Q: What does r²SCAN give for a Fe interstitial defect (Fe$_{i}$) in monoclinic hafnium oxide (net spin 3 μB at charge +3 and 4 μB at charge +2) (remark: the spin is unsure; a lower electronic state was found; such values missed their lab check)?
A: The emission width at 0 K (electron capture at charge +3) is 0.61 eV.

Task: estimate the r²SCAN result for a defect pair of a vacancy on the Si sublattice and P incorporated on the Si sublattice (V$_{Si}$–P$_{Si}$) in 4H-silicon carbide (P6$_{3}$mc) (on the hexagonal site of Si and the quasi-cubic site of Si, net spin 3 μB at charge 0 and 2 μB at charge -1, in a metastable form at charge 0) (remark: such values missed their lab check).
Answer: emission width at 0 K (electron capture at charge 0) 0.34 eV and emission width at 0 K (hole capture at charge -1) 0.34 eV